Computed values

Calculations on NaSn₂(AsO₄)₃ (R3̄c) with DFT-r2SCAN (remark: has imaginary modes; without LO-TO splitting) yield a highest Γ-point phonon frequency of 1010 cm-1.